| crystal | symmetry | method | result | lab value |
|---|---|---|---|---|
| Cs3Ti12N16 | R-3m | r2SCAN meta-GGA | density ρ 5.12 g/cm^3; signed distance to the hull of all other phases (positive above) 38 meV atom⁻¹; atomization energy per atom 5.88 eV atom⁻¹; D(E<sub>F</sub>) 0.25 per eV per atom | - |
| CuIn<sub>2</sub>Al<sub>2</sub>F<sub>15</sub> | P2<sub>1</sub>/c, No. 14 | r2SCAN+rVV10 | density ρ 4.40 g/cm^3; signed distance to the hull of all other phases (positive above) 15 meV atom⁻¹; atomization energy per atom 4.53 eV atom⁻¹ | - |
| TiSiSe | P4/nmm | r2SCAN meta-GGA | density ρ 4.90 g/cm^3; signed distance to the hull of all other phases (positive above) -2 meV atom⁻¹; atomization energy per atom 4.90 eV atom⁻¹; D(E<sub>F</sub>) 0.23 per eV per atom | - |
| Ti<sub>11</sub>Ta<sub>9</sub>Ge<sub>6</sub>C<sub>16</sub>As<sub>2</sub> | R-3m, No. 166 | r2SCAN meta-GGA | density ρ 8.78 g/cm^3; signed distance to the hull of all other phases (positive above) 64 meV atom⁻¹; atomization energy per atom 6.97 eV atom⁻¹; D(E<sub>F</sub>) 0.33 per eV per atom | - |
| K<sub>8</sub>Ba<sub>3</sub>PbIr<sub>4</sub>O<sub>16</sub> | Fmm2, No. 42 | r2SCAN meta-GGA | density ρ 5.68 g/cm^3; signed distance to the hull of all other phases (positive above) 16 meV atom⁻¹ | - |
| CrCo<sub>2</sub>Pt<sub>4</sub> | C2/m, No. 12 | r2SCAN meta-GGA | density ρ 16.07 g/cm^3; signed distance to the hull of all other phases (positive above) 41 meV atom⁻¹; atomization energy per atom 5.31 eV atom⁻¹; D(E<sub>F</sub>) 0.67 per eV per atom | - |
| rhombohedral Sb<sub>2</sub>Te<sub>3</sub> | - | r2SCAN+D4 | density ρ 6.28 g/cm^3; signed distance to the hull of all other phases (positive above) -36 meV atom⁻¹ | density 6.5 g/cm³ (300 K) |
| HfPtSi | Pnma, No. 62 | r2SCAN meta-GGA | density ρ 13.89 g/cm^3; signed distance to the hull of all other phases (positive above) -97 meV atom⁻¹; atomization energy per atom 6.73 eV atom⁻¹; D(E<sub>F</sub>) 0.07 per eV per atom | - |